Computed values

A neutral O interstitial (Oᵢ) in NbBaP₂O₈ [No. 12] (36-atom cell) was studied in optB88-vdW, where its density of states within about 0.4 eV of the Fermi level equals 0.207 states/eV per atom. A (100) slab of ZnHgSe₂ [No. 33] (10.7 Å film) was studied in r²SCAN, where its ionization potential equals 5.74 eV. The (11-20) surface of YIr2O6 [P-31m] (5.2 Å film) was studied in HSE (remark: not the ground state; doubtful: it includes the strain energy of another functional's geometry), where its surface energy equals 1.28 J/m2. Within r²SCAN, Ti₂Ge [No. 139] is found to have a lattice constant a of 3.676 Å, a lattice constant c of 14.35 Å, a density of 5.767 g/cm³, a mean distance to the nearest neighbour of 2.621 Å and a shortest distance between two atoms of 2.599 Å. Ti₄Sc₄Si₃Ge [No. 107] was studied in PET-OMAD-S (machine-learned potential), where its shear modulus (Hill average) equals 55.36 GPa, its Young's modulus (Hill average) equals 138.8 GPa, its highest zone-centre vibration of the computed cell equals 327.5 cm⁻¹, its energy of mixing from ScTiSi and ScTiGe in the P4/nmm structure equals 0.612 meV/atom, its Poisson's ratio (Hill average) equals 0.254 and its longitudinal speed of sound in a polycrystal equals 6.371 km/s. Within HSE, a (100) slab of In₇Pd₂Sc [No. 139] (6.8 Å film) is found to have a density of states within about 0.2 eV of the Fermi level of 0.498 states/eV per atom. Within vdW-DF-C09, Y2Au3Ga4Al [C222] is found to have a density of states within about 0.4 eV of the Fermi level of 0.365 states/eV per atom. A neutral interstitial Cu atom (Cuᵢ) in SnIn₂MnO₆ [No. 148] (30-atom cell) was studied in r²SCAN (remark: not the ground state), where its density of states within about 0.4 eV of the Fermi level equals 0.050 states/eV per atom, its spin polarisation near the Fermi level equals -8.55 %, its net spin moment of the cell equals 14.99 μB and its largest spin moment on one atom equals 4.408 μB. A (101̄0) slab of GaNiPtSc [No. 186] (3.6 Å film) was studied in GGA-PBEsol, where its work function equals 3.83 eV. ZrTi6N7 [I4/mmm] was studied in PET-OMat-S (machine-learned potential), where its bulk modulus equals 264 GPa. Within r²SCAN, Fe substituting for Pd in PbPdF4 [I4/mcm] (1 in 4) is found to have a net spin moment of the cell of 4.009 μB and a largest spin moment on one atom of 3.571 μB. A (100) slab of Cd₃S₂Te [No. 44] (6.4 Å film) was studied in PBEsol+D3(BJ), where its ionization potential equals 5.68 eV. Co at the Mg position (Co_Mg) (site 2 of 2) in β-magnesium molybdate [No. 12] (1 in 8) was studied in GGA-PBEsol, where its calculated gap between filled and empty levels equals 0.336 eV. A (110) slab of Al₅Ni [No. 123] (7.9 Å film) was studied in r2SCAN+rVV10, where its work function equals 4.54 eV. Within vdW-DF-cx, SnIn₆P₄As₂Sb [No. 5] (middle pair) (remark: doubtful: it includes the strain energy of another functional's geometry) is found to have an interaction energy of the pair (negative for attraction) of -0.007 eV. The (001) surface of Mg2La8In [C2/m] (22.8 Å film) was studied in r²SCAN, where its density of states within about 0.2 eV of the Fermi level equals 1.103 states/eV per atom.